Calculated properties

Within a learned potential, Ge0.21Si0.13Sb0.24Te0.42 glass is found to have a specific mass of 5.231 g cm⁻³, an atomic number density ρ_0 of 30.969 atoms/nm³ and an average CN of 3.103.
Within a learned potential, Ge0.35Sb0.07Te0.58 glass is found to have a specific mass of 5.611 g cm⁻³, an atomic number density ρ_0 of 31.303 atoms/nm³ and an average CN of 3.067.